When substitutional carbon on the nitrogen site adjacent to substitutional carbon on the nitrogen site in AlN (charge -1, spin 1/2, about Cs symmetry, nucleus: C with 4 Al at 1.91 to 1.96 Å, part of the defect, 2.99 Å from the atom with the most spin) is calculated with PBEsol on HSE06 geometries, the ¹³C Fermi contact term a is 37.4 MHz, the dipolar ¹³C hyperfine coupling constant T (A∥ = a_iso + 2T) is 30.9 MHz and the atomic spin population (Voronoi partitioning) is 0.335 electrons. We ran DD-PBE0 on HSE06 geometries on C on O's site next to Mg on Hf's site in HfO2 (Pca21) (charge +1, spin 1/2, on the O site with 3 Hf at a mean 2.10 Å, about C1 symmetry, nucleus: C with 2 O at 1.39 to 1.41 Å, 1 Mg at 2.22 Å and 1 Hf at 2.26 Å, part of the defect and with the most spin) (remark: the electron may be partly the host's own) and found that its ¹³C Fermi contact term a is 70.6 MHz, its dipolar ¹³C hyperfine coupling constant T (A∥ = a_iso + 2T) is 62.0 MHz and its atomic spin population (Voronoi partitioning) is 0.572 electrons. When a substitutional iridium dopant in diamond (C) (charge 0, spin 1/2, about C3v symmetry, nucleus: C with 3 C at 1.49 to 1.52 Å and 1 Ir at 1.84 Å, 1.84 Å from the atom with the most spin, mean of 3 alike) is calculated with DD-PBE0 on HSE06 geometries, the ¹³C Fermi contact term a is -0.92 MHz, the dipolar ¹³C hyperfine coupling constant T (A∥ = a_iso + 2T) is 3.21 MHz and the atomic spin population (Voronoi partitioning) is 0.036 electrons. When substitutional chlorine on the carbon site adjacent to substitutional boron on the silicon site in 4H-SiC (4H polytype, charge -1, spin 1/2, on the hexagonal site of C and the quasi-cubic site of Si, about C1 symmetry, nucleus: C with 4 Si at 1.83 to 1.90 Å, 1.83 Å from the atom with the most spin) is calculated with DD-PBE0 on HSE06 geometries, the ¹³C Fermi contact term a is 21.7 MHz, the dipolar ¹³C hyperfine coupling constant T (A∥ = a_iso + 2T) is 2.19 MHz and the atomic spin population (Voronoi partitioning) is 0.033 electrons. When substitutional yttrium on the aluminum site adjacent to substitutional carbon on the oxygen site in alpha-Al₂O₃ (charge +1, spin 1/2, about C1 symmetry, nucleus: C with 1 O at 1.54 Å, 3 Al at 1.98 to 2.10 Å and 1 Y at 2.49 Å, part of the defect and with the most spin) is calculated with DD-PBE0 on HSE06 geometries (remark: a lower, rearranged state exists), the ¹³C Fermi contact term a is 78.1 MHz, the dipolar ¹³C hyperfine coupling constant T (A∥ = a_iso + 2T) is 71.8 MHz and the atomic spin population (Voronoi partitioning) is 0.710 electrons.